DFT results

Within rVV10, orthorhombic Ba4SbAs (Cmcm) (remark: doubtful: it includes the strain energy of another functional's geometry) is found to have an E_mix (ref. Ba2As and Ba2Sb, both I4/mmm) of 11.86 meV/atom.